Simulation summary

With DFT-r2SCAN, we obtain for wurtzite Al$_{0.67}$Sc$_{0.33}$N doped with 8.33% Y on the cation sites ((0001) film at -3% biaxial strain, one quasi-random Al28Sc16Y4N48 cell, lowest unconstrained path found for polarization reversal in 48 formula units) (remark: not checked against measurements) a switching barrier of 65.0 meV per formula unit.
Calculations on wurtzite AlN with Zn on 25% of the cation sites and W on 8.33% of the cation sites (stress-free, one quasi-random Al32Zn12W4N48 cell, uniform polarization reversal through the layered hexagonal structure) with DFT-r2SCAN (remark: not checked against measurements; a structure wasn't relaxed in its final electronic state; an electronic state is unsure; a structure has almost no gap, so the k-mesh may be too coarse) yield a switching barrier of 219.6 meV per formula unit and an energy of the reversed state relative to the start, with the dopants left in place of 19.8 meV per formula unit.
Calculations on polar orthorhombic (Pca21) ZrO2 ((001) film at -1% biaxial strain, uniform polarization reversal with oxygen crossing the cation planes, through Pbcm) with DFT-r2SCAN (remark: not checked against measurements) yield a switching barrier of 140.1 meV per formula unit and a spontaneous polarization (half the charge switched along c) of 66.5 μC/cm².
With HSE06 on r²SCAN+rVV10 geometries, we obtain for ZrO$_{2}$ in the polar orthorhombic Pca2_1 structure with Gd replacing 6.25% and Ge replacing 3.12% of the cations, charge-balanced by vacancies on 1.56% of the O sites (stress-free, one quasi-random Zr29Gd2GeO63 cell, lowest unconstrained path found for polarization reversal in 32 formula units) (remark: not checked against measurements; its saddle is one of uniform reversal) a switching barrier of 25.2 meV per formula unit.
With HSE06 on r²SCAN+rVV10 geometries, we obtain for polar orthorhombic (Pca21) HfO$_{2}$ with N on 3.12% of the anion sites and compensating vacancies on 1.56% of the O sites (stress-free, Hf32O61N2 cell, uniform polarization reversal through the tetragonal structure) (remark: not checked against measurements) a switching barrier of 66.8 meV per formula unit.
With DFT-PBEsol, we obtain for polar orthorhombic (Pca21) ZrO2 with Gd on 6.25% of the cation sites, Sc on 6.25% of the cation sites and compensating vacancies on 3.12% of the O sites (stress-free, one quasi-random Zr28Gd2Sc2O62 cell, lowest unconstrained path found for polarization reversal in 32 formula units) (remark: not checked against measurements; a more distorted form of the stress-free polar phase is lower) a switching barrier of 18.0 meV per formula unit.
With DFT-PBEsol, we obtain for polar orthorhombic (Pca21) HfO2 with Y on 12.5% of the cation sites and compensating vacancies on 3.12% of the O sites (stress-free, one quasi-random Hf28Y4O62 cell, uniform polarization reversal with oxygen crossing the cation planes, through Pbcm) (remark: not checked against measurements) a switching barrier of 176.7 meV per formula unit, an energy of the reversed state relative to the start, with the dopants left in place of 19.9 meV per formula unit and a spontaneous polarization (half the charge switched along c) of 69.9 μC/cm².
With r²SCAN+rVV10, we obtain for Mg-Ta co-doped wurtzite AlN with 25% Mg and 12.5% Ta on the cation sites ((0001) film at +3% biaxial strain, one quasi-random Al30Mg12Ta6N48 cell, uniform polarization reversal through the layered hexagonal structure) (remark: not checked against measurements) a switching barrier of 49.9 meV per formula unit, an energy of the reversed state relative to the start, with the dopants left in place of -1.4 meV per formula unit and a spontaneous polarization (half the charge switched along c) of 102.1 μC/cm².
With DFT-r2SCAN, we obtain for wurtzite AlN doped with 16.7% In on the cation sites ((0001) film at -3% biaxial strain, one quasi-random Al40In8N48 cell, uniform polarization reversal through the layered hexagonal structure) (remark: not checked against measurements) a switching barrier of 706.1 meV per formula unit, an energy of the reversed state relative to the start, with the dopants left in place of 0.5 meV per formula unit and a spontaneous polarization (half the charge switched along c) of 144.3 μC/cm².
With DFT (LDA), we obtain for polar orthorhombic (Pca21) Hf0.5Zr0.5O2 with Ti on 6.25% of the cation sites ((001) film at -3% biaxial strain, one quasi-random Hf15Zr15Ti2O64 cell, uniform polarization reversal through the tetragonal structure) (remark: not checked against measurements) a switching barrier of 63.6 meV per formula unit, an energy of the reversed state relative to the start, with the dopants left in place of 2.7 meV per formula unit and a spontaneous polarization (half the charge switched along c) of 66.5 μC/cm².
Calculations on wurtzite ZnO with Mg on 16.7% of the cation sites ((0001) film at +1% biaxial strain, one quasi-random Zn40Mg8O48 cell, lowest unconstrained path found for polarization reversal in 48 formula units) with DFT-r2SCAN (remark: not checked against measurements) yield a switching barrier of 55.5 meV per formula unit.
Calculations on polar orthorhombic (Pca21) ZrO2 with C on 3.12% of the cation sites (stress-free, one quasi-random Zr31CO64 cell, lowest unconstrained path found for polarization reversal in 32 formula units) with DFT (LDA) (remark: not checked against measurements) yield a switching barrier of 68.8 meV per formula unit.